La3Y3InGa2Ge3 (space group C2, No. 5), (001) biaxial strain, ε = +3% | LDA | DOS near EF (about ±0.4 eV) 0.760 states/eV per atom | strain energy 20.39 meV per atom | mean in-plane stress σ∥ (positive = tensile) 4.106 GPa